Computed values

At the r2SCAN+rVV10 level, an O vacancy near the interface of amorphous Al2O3 on amorphous InGa3Zn2O8 (1.1 Å into the amorphous InGa3Zn2O8 from interface 1, total charge 0, reaction: the O vacancy + H2 → 2 H on its cations) (remark: one path at one site in one model; not checked against measurements) shows an IS energy referenced to the separated reactants, neutral site and gas-phase H₂ of 0.30 eV, a relative energy of the transition state (zero: separated neutral site and H₂ gas molecule) of 0.87 eV and an energy change from the isolated neutral site and gaseous H₂ to the final state of -0.53 eV.
According to HSE, a regular arsenic-arsenic bond near the interface of Al₂O₃ with the arsenic-terminated (001) face of In₀.₅Ga₀.₅As (1.2 Å into the In0.5Ga0.5As from interface 1, the upper As-terminated (001) face of In0.5Ga0.5As against Al2O3, total charge 0, reaction: among the atoms of As-As + H2, a step that breaks As-As and H-H and forms As-H and As-H) (remark: one path at one site in one model; not checked against measurements) has an IS energy referenced to the separated reactants, neutral site and gas-phase H₂ of 0.27 eV and an energy change from the isolated neutral site and gaseous H₂ to the final state of 0.58 eV.
At the r²SCAN level, a regular Si-N bond near the interface of nitrided SiO2 on 4H-SiC(11-20) (0.8 Å into the 4H-SiC from interface 1, total charge 0, reaction: Si-N + H2 → Si-H + H-N) (remark: one path at one site in one model; not checked against measurements) shows an IS energy referenced to the separated reactants, neutral site and gas-phase H₂ of 0.21 eV, a relative energy of the transition state (zero: separated neutral site and H₂ gas molecule) of 2.28 eV and an energy change from the isolated neutral site and gaseous H₂ to the final state of 1.36 eV.
According to HSE, a regular Si-O bond near the interface of monoclinic HfO2(001) on amorphous SiO2 (0.6 Å into the amorphous SiO2 from interface 1, total charge 0, reaction: Si-O + H2 → Si-H + H-O) (remark: one path at one site in one model; the bonds that change differ from those named; may include a change elsewhere in the stack; not checked against measurements) has an IS energy referenced to the separated reactants, neutral site and gas-phase H₂ of 0.02 eV and an energy change from the isolated neutral site and gaseous H₂ to the final state of 1.05 eV.
At the HSE level, a near-interfacial regular Zn-O bond in model 2 of the amorphous SiO₂/InGaZnO₄ stack, both layers being amorphous (0.1 Å into the amorphous SiO2 from interface 1, total charge 0, reaction: Zn-O + H2 → Zn-H + H-O) (remark: one path at one site in one model; may include a change elsewhere in the stack; not checked against measurements) shows an IS energy referenced to the separated reactants, neutral site and gas-phase H₂ of 0.23 eV, a relative energy of the transition state (zero: separated neutral site and H₂ gas molecule) of 1.71 eV and an energy change from the isolated neutral site and gaseous H₂ to the final state of 0.34 eV.
According to RPBE, a regular Zn-O bond near the interface of amorphous HfO2 on amorphous In3GaZn2O8 (0.9 Å into the amorphous HfO2 from interface 1, total charge 0, reaction: Zn-O + H2 → Zn-H + H-O) (remark: one path at one site in one model; the bonds that change differ from those named; not checked against measurements) has an IS energy referenced to the separated reactants, neutral site and gas-phase H₂ of 0.68 eV, a relative energy of the transition state (zero: separated neutral site and H₂ gas molecule) of 1.74 eV and an energy change from the isolated neutral site and gaseous H₂ to the final state of 1.02 eV.
At the HSE level, an O vacancy near the interface of amorphous Al2O3 on amorphous InGaZn4O7 (2.6 Å into the amorphous InGaZn4O7 from interface 2, total charge 0, reaction: the O vacancy + H2 → 2 H on its cations) (remark: one path at one site in one model; the start differs between HSE06 and r2SCAN; not checked against measurements) shows an IS energy referenced to the separated reactants, neutral site and gas-phase H₂ of 0.70 eV.
According to HSE, an O monovacancy close to the am-SiO₂/beta-Ga₂O₃(2̄01) heterointerface (1.0 Å into the β-Ga2O3 from interface 1, total charge 0, reaction: the O vacancy + H2 → 2 H on its cations) (remark: one path at one site in one model; not checked against measurements) has an IS energy referenced to the separated reactants, neutral site and gas-phase H₂ of 0.11 eV, a relative energy of the transition state (zero: separated neutral site and H₂ gas molecule) of 1.95 eV and an energy change from the isolated neutral site and gaseous H₂ to the final state of -0.09 eV.
According to HSE, an O vacancy near the interface of SiO2 on relaxed Si0.25Ge0.75(001) (0.1 Å into the Si0.25Ge0.75 from interface 1, total charge 0, reaction: Si-Si + H2 → Si-H + H-Si) (remark: one path at one site in one model; the reactants have a lower arrangement; not checked against measurements) has an IS energy referenced to the separated reactants, neutral site and gas-phase H₂ of 0.71 eV.
According to r2SCAN+rVV10, an O vacancy near the interface of La-doped HfO2/SiO2 on Si(001) (0.2 Å into the amorphous HfO2 from interface 2, the first interface of SiO2 with HfO2, total charge 0, reaction: the O vacancy + H2 → 2 H on its cations) (remark: one path at one site in one model; the bonds that change differ from those named; not checked against measurements) has an IS energy referenced to the separated reactants, neutral site and gas-phase H₂ of 0.35 eV, a relative energy of the transition state (zero: separated neutral site and H₂ gas molecule) of 0.62 eV and an energy change from the isolated neutral site and gaseous H₂ to the final state of -0.03 eV.
According to RPBE, regular Ga-O bonding site near the all-amorphous interface of HfO₂ on InGaZnO₄ (1.4 Å into the amorphous InGaZnO4 from interface 2, total charge 0, reaction: among the atoms of Ga-O + H2, a step that breaks Ga-O and H-H and forms Ga-O, In-H, Zn-O and O-H) (remark: one path at one site in one model; not checked against measurements) has an IS energy referenced to the separated reactants, neutral site and gas-phase H₂ of 2.05 eV and an energy change from the isolated neutral site and gaseous H₂ to the final state of 1.93 eV.
At the HISS level, regular In-O bonding site near the all-amorphous interface of Al₂O₃ on InGaZnO₄ (3.3 Å into the amorphous InGaZnO4 from interface 2, total charge 0, reaction: In-O + H2 → In-H + H-O) (remark: one path at one site in one model; may include a change elsewhere in the stack; not checked against measurements) shows an IS energy referenced to the separated reactants, neutral site and gas-phase H₂ of 0.31 eV and a relative energy of the transition state (zero: separated neutral site and H₂ gas molecule) of 1.36 eV.
At the HSE level, a defect-free In–O bond near the amorphous Al₂O₃/bixbyite In₂O₃(001) heterointerface (0.3 Å into the amorphous Al2O3 from interface 1, total charge 0, reaction: In-O + H2 → In-H + H-O) (remark: one path at one site in one model; the bonds that change differ from those named; not checked against measurements) shows an IS energy referenced to the separated reactants, neutral site and gas-phase H₂ of 1.20 eV and a relative energy of the transition state (zero: separated neutral site and H₂ gas molecule) of 1.42 eV.
At the RPBE level, regular Si-O bonding site near the all-amorphous interface of ZrO₂ on SiO₂ (1.4 Å into the amorphous SiO2 from interface 1, total charge 0, reaction: Si-O + H2 → Si-H + H-O) (remark: one path at one site in one model; not checked against measurements) shows an IS energy referenced to the separated reactants, neutral site and gas-phase H₂ of 0.28 eV and a relative energy of the transition state (zero: separated neutral site and H₂ gas molecule) of 4.15 eV.
According to RPBE, regular Si-O bonding site near the all-amorphous interface of La₂O₃ on SiO₂ (2.7 Å into the amorphous SiO2 from interface 1, total charge 0, reaction: Si-O + H2 → Si-H + H-O) (remark: one path at one site in one model; may include a change elsewhere in the stack; not checked against measurements) has an IS energy referenced to the separated reactants, neutral site and gas-phase H₂ of 0.82 eV, a relative energy of the transition state (zero: separated neutral site and H₂ gas molecule) of 2.58 eV and an energy change from the isolated neutral site and gaseous H₂ to the final state of 0.87 eV.
According to RPBE, a regular Al-Sn bond near the interface of amorphous Al2O3 on SnO(001) (0.7 Å into the SnO from interface 1, total charge 0, reaction: Al-Sn + H2 → Al-H + H-Sn) (remark: one path at one site in one model; the reactants have a lower arrangement; not checked against measurements) has an IS energy referenced to the separated reactants, neutral site and gas-phase H₂ of 0.30 eV.